Calculated properties

interstitial H in amorphous In-W-Zn-O with an In:W:Zn atomic ratio of 3:1:2, 155-atom supercell, sample 4, EF at the CBM, referenced to ½H₂ by HSE06 (relaxed in HSE06) (remark: a learned potential made the glass; not checked against measurements) -> formation energy at the most stable site in charge state +1 -0.97 eV, ΔEf(q = -1) at the lowest-energy site, with q = -1 limited to the hydride 0.10 eV
interstitial H in amorphous In-Sn-Zn-O with an In:Sn:Zn atomic ratio of 4:1:1, 150-atom supercell, sample 2, EF at the CBM, referenced to ½H₂ by DFT-r2SCAN (remark: a learned potential made the glass; not checked against measurements; the trap may ionise in a larger cell; includes a lasting rearrangement of the glass) -> minimum E_form over sites (q = -1, hydroxyl next to 2 trapped electrons) 0.75 eV
oxygen vacancy in amorphous mixed In–Zn oxide, metal ratio In:Zn = 1:2, 156-atom supercell, sample 5, EF at the CBM, referenced to ½O₂ by DFT-HSE06 (remark: a learned potential made the glass; not checked against measurements) -> formation energy at the most stable site in charge state +2 1.51 eV
vacant O site in amorphous InGaZnO₄ (270 K/ps quench), 168-atom supercell, sample 8, EF at the CBM, referenced to ½O₂ by HISS (remark: a learned potential made the glass; not checked against measurements) -> formation energy at the most stable site in charge state +2 3.28 eV
interstitial H in amorphous In-Ga-Zn-O with an In:Ga:Zn atomic ratio of 1:2:1, 171-atom supercell, sample 2, EF at the CBM, referenced to ½H₂ by HISS (remark: a learned potential made the glass; not checked against measurements) -> formation energy at the most stable site in charge state +1 -0.80 eV
interstitial H in amorphous Sn-Zn oxide (Sn:Zn = 1:2), 154-atom sample no. 3, Fermi level at the conduction band minimum, against ½H2 by DFT-HSE06 (remark: a learned potential made the glass; not checked against measurements; includes a lasting rearrangement of the glass) -> minimum E_form over sites (q = -1, hydroxyl next to 2 trapped electrons) -0.46 eV
interstitial H in amorphous Sn-Zn oxide (Sn:Zn = 1:1), 155-atom sample no. 1, Fermi level at the conduction band minimum, against ½H2 by HISS (remark: a learned potential made the glass; not checked against measurements) -> formation energy at the most stable site in charge state +1 -1.08 eV, ΔEf(q = -1) at the lowest-energy site, with q = -1 limited to the hydride 0.49 eV